Computed values

Compound & Symmetry & System & Method & Remark & Result \\
\hline
Ba2Ru2AsP & Imma & - & PET-OMat-S (machine-learned potential) & - & highest Γ-point phonon frequency of the simulation cell 362.8 cm^-1; mixing enthalpy with respect to P4/nmm BaRuP and P4/nmm BaRuAs 3.287 meV/atom \\
Sc$_{6}$InN$_{7}$ & R-3 & - & evGW0@r2SCAN & - & calculated largest spacing between adjacent energy levels near the Fermi level 1.691 eV; calculated energy gap between occupied and unoccupied states 1.691 eV \\
ZrAuGa & - & (11-20) film, about 9 Å thick, with Ag for the outermost Au & HSEsol & - & calculated band gap E$_{g}$ 0.00 eV \\
Ni2AsPO8 & Imm2 & - & WC & doubtful: it includes the strain energy of another functional's geometry & mixing enthalpy with respect to I41md NiAsO$_{4}$ and I41md NiPO$_{4}$ 3.892 meV/atom \\
Ti3TaGa2C2 & P3m1 & (11-20) surface, 4.6 Å film & HSE06 & - & electronic density of states near the Fermi level (within about 0.2 eV) 0.422 states/eV per atom \\
InAuNiSn & P3m1 & neutral Sn vacancy defect (site 2 of 3), 36 atoms per supercell, pure elements as reference & GAM & doubtful: it includes the strain energy of another functional's geometry & E$_{f}$ 0.87 eV \\
TeSe2 & C2 & neutral O interstitial, 24-atom cell, Te-rich & HSE06+D3(BJ) & doubtful: it includes the strain energy of another functional's geometry & E$_{f}$ -0.08 eV \\
Cs$_{2}$AuMnBr$_{6}$ & I4/mmm & (100) face, 11.6 Å thick film & r2SCAN+rVV10 & - & total magnetic moment per atom 0.40 μB/atom \\
YAuBi$_{2}$ & - & (101)-cut slab, thickness ≈ 8 Å, indexed as {112} in the underlying tetragonal cell & BEEF-vdW & - & electronic density of states near the Fermi level (within about 0.2 eV) 0.496 states/eV per atom \\
Mg$_{2}$CdTe$_{3}$ & Cc & Bi substitutional on Te (site 1 of 3), 1 in every 18 substituted & r²SCAN & - & substitution energy 2.53 eV \\
Sn$_{3}$TiTe$_{8}$ & R-3m & - & SCAN+rVV10 & - & electronic density of states near the Fermi level (within about 0.4 eV) 0.596 states/eV per atom \\
CoGa4Al & I4/mcm & neutral Ga vacancy, 24-atom cell, from the pure elements & HSE06 & doubtful: it includes the strain energy of another functional's geometry & E$_{f}$ 0.64 eV \\
MgZn$_{4}$Se$_{5}$ & I-4 & - & r²SCAN & - & calculated band gap E$_{g}$ 2.14 eV \\
Pb$_{4}$SnS$_{2}$Se$_{3}$ & Cm & - & HSE06 & - & formation energy per atom -0.54 eV per atom \\
HfZrNb2N4 & C2/m & F substituting for N (next to 2 Hf, 3 Nb and 1 Zr), 12.5% F & PBEsol+DMFT & - & maximum long-time d-shell magnetic moment in the paramagnetic phase 0.076 μ_B; highest instantaneous on-site magnetic moment of the d electrons 1.610 μ_B \\
Zr$_{8}$Au & I4/mmm & (100) face, 19.1 Å thick film & HSE06 & - & calculated band gap E$_{g}$ 0.00 eV \\